First-principles data

| Formula | Case | Functional | Remark | Result |
|---|---|---|---|---|
| amorphous In-Ga-Zn oxide (In:Ga:Zn = 2:1:1) | In atom (bonded to 6 O; 3.64 Å from the defect) at interstitial H (charge -1; as a hydroxyl; nearest metals Ga at 2.4 Å, Ga at 2.7 Å, In at 2.7 Å, Ga at 2.8 Å and Ga at 3.1 Å) | HSE06 on r2SCAN geometries | such values missed their lab check, which had only other elements; a learned potential made the glass; the structure isn't a minimum in HSE06; it may ionize in a larger cell; metals trap two of the electrons, and in HSE06 such forms are almost never as stable as charge +1; the sign means little, as η is near 1 | quadrupole coupling C_Q of ¹¹⁵In -201 MHz |
| non-crystalline InGaZnO₄ | In atom (bonded to 6 O; 3.77 Å from the defect) at an O vacancy holding one H (charge -1; as H on metal; the missing O was bonded to 1 In, 1 Ga and 1 Zn; nearest metals Ga at 1.4 Å, In at 1.7 Å, Zn at 2.2 Å, Zn at 3.3 Å and In at 3.5 Å) | HSE06 on r2SCAN geometries | such values missed their lab check, which had only other elements; a learned potential made the glass; metals trap two of the electrons, and in HSE06 such forms are almost never as stable as charge +1 | quadrupole coupling C_Q of ¹¹⁵In -276 MHz |
| amorphous In-Ga-Zn oxide (In:Ga:Zn = 3:1:2) | In atom (bonded to 5 O and 1 H; to 5 O without the defect; 2.22 Å from the defect) at an O vacancy holding two H (charge +2; as one H on metal and a hydroxyl; the missing O was bonded to 4 In; nearest metals In at 2.0 Å, In at 2.2 Å, In at 2.3 Å, In at 2.5 Å and Ga at 3.5 Å) | LAK on r2SCAN geometries | such values missed their lab check, which had only other elements; a learned potential made the glass; includes a lasting rearrangement of the glass | quadrupole coupling C_Q of ¹¹⁵In 215 MHz |
| a-InGaZnO (In:Ga:Zn = 10:1:1) | In atom (bonded to 6 O; 2.79 Å from the defect) at an O vacancy holding two H (charge +2; as one H on metal and a hydroxyl; the missing O was bonded to 4 In; nearest metals In at 2.1 Å, In at 2.2 Å, In at 2.3 Å, In at 2.3 Å and In at 3.4 Å) | DFT-r2SCAN | such values missed their lab check, which had only other elements; a learned potential made the glass; the sign means little, as η is near 1 | quadrupole coupling C_Q of ¹¹⁵In 105 MHz; field-gradient asymmetry η 0.91 |
| a-In-Zn-O (cation ratio In:Zn = 1:1) | In atom (with a share of the trapped electrons; neighbours O at 2.09, 2.12 and 2.34 Å; nearest metal Zn at 2.95 Å; 3.65 Å from the defect) at interstitial H (charge -1; as a hydroxyl; nearest metals Zn at 2.7 Å, In at 2.7 Å, In at 2.8 Å, Zn at 2.8 Å and In at 3.0 Å) | DFT-r2SCAN | such values missed their lab check, which had only other elements; a learned potential made the glass; it may ionize in a larger cell; metals trap two of the electrons, and in HSE06 such forms are almost never as stable as charge +1; includes a lasting rearrangement of the glass; the sign means little, as η is near 1 | quadrupole coupling C_Q of ¹¹⁵In -331 MHz; field-gradient asymmetry η 0.99 |
| a-InGaZnO (In:Ga:Zn = 3:1:1) | In atom (bonded to 5 O; to 6 O without the defect; 3.86 Å from the defect) at an O vacancy (charge 0; the missing O was bonded to 3 In and 1 Ga; nearest metals Ga at 1.6 Å, In at 1.8 Å, In at 2.4 Å, In at 2.7 Å and In at 3.4 Å) | DFT-r2SCAN | such values missed their lab check, which had only other elements; a learned potential made the glass | quadrupole coupling C_Q of ¹¹⁵In 257 MHz; field-gradient asymmetry η 0.64 |